Compound, Symmetry, Theory, Remark, Result
LiZrNSe, "Pmmn, orthorhombic", r²SCAN+rVV10, -, magnetic moment 0.00 μB per atom
K3TlF4, "Fmm2, orthorhombic", r2SCAN, -, magnetic moment 0.00 μB per atom
Rb2ZnSn, "Cmcm, orthorhombic", HSE06, -, computed bandgap energy 0.78 eV
MgPd2Sn, P4/mmm, r2SCAN, -, magnetic moment 0.00 μB per atom
ThMgAs2, R-3m, r2SCAN, -, volume 24.8 A^3/atom
Na2PdC2, "P-3m1, trigonal", r2SCAN, -, mass per unit volume 3.27 g/cm³; ΔE vs. competing phases 23 meV/atom; cohesive energy 4.33 eV/atom
CsSCN, "Pnma, orthorhombic", r2SCAN, -, highest Γ-point phonon frequency without LO–TO splitting 2093 cm-1; dominant Raman peak position (120–400 cm⁻¹ window) 143 cm-1; absolute Raman efficiency of the dominant line in the 120–400 cm⁻¹ window 215.7 10⁻⁹ per cm and steradian; total Raman scattering efficiency in the 120–400 cm⁻¹ range (excluding LO modes) 320.0 10⁻⁹ per cm and steradian; Raman area ratio A_peak/A_total (strongest peak within 120–400 cm⁻¹ over full spectrum) 30 %
rucklidgeite (PbBi2Te4), -, optB86b-vdW, -, volume 34.3 A^3/atom
MgCu2Ga, "Fm-3m, cubic", "r²SCAN, from the optical spectrum", -, plasma frequency of the Drude term 7.94 eV
Pt2CuAg, "R-3m, rhombohedral", r2SCAN, -, volume 14.8 A^3/atom
RbLiSn2O3, "R-3c, rhombohedral", r²SCAN+rVV10, -, electron effective mass 0.73 m₀
Sr5Tl4I2, "I4/mmm, tetragonal", r²SCAN+rVV10, -, range of the plasma energy ħω_p over all directions (highest minus lowest) 4.63 eV
Rb3Lu2(AsO4)3, "R-3c, rhombohedral", r2SCAN, -, ΔH_f -2.28 eV/atom
Cs2LaLuS4, "P-3m1, trigonal", r²SCAN+rVV10, -, mass per unit volume 4.94 g/cm³; ΔE vs. competing phases 28 meV/atom; cohesive energy 4.97 eV/atom
Sc2IrIn, Fm-3m, PBE, -, mass per unit volume 8.51 g/cm³; ΔE vs. competing phases 100 meV/atom; cohesive energy 5.11 eV/atom; electronic DOS g(E_F) 0.54 per eV per atom
RbSn2Cl5, I4/mcm, r²SCAN+rVV10, -, volume 28.0 A^3/atom
Cu3PSe4, Pmn21, r2SCAN, -, mass per unit volume 5.47 g/cm³; ΔE vs. competing phases -24 meV/atom; cohesive energy 3.35 eV/atom
Ge5Sb2Se8, "Cm, monoclinic", HSE06, -, computed bandgap energy 0.52 eV
TiOF, P21/c, r²SCAN+rVV10, the magnetic order is undecided, magnetic moment 0.33 μB per atom
Y2ON, "I4_1/amd, tetragonal", linear response in PBEsol, -, electron-phonon coupling strength 0.38
Ta2MoB4, Immm, r2SCAN, -, magnetic moment 0.00 μB per atom
TlTaO2I2, "P4/mmm, tetragonal", HSE06, -, computed bandgap energy 2.39 eV
SrC2-II, -, HSE06, -, "computed smallest direct band-gap energy E_g,dir 3.83 eV"
BiBr2F, Immm, optB86b-vdW, -, energy of exfoliation 14.6 meV Å⁻²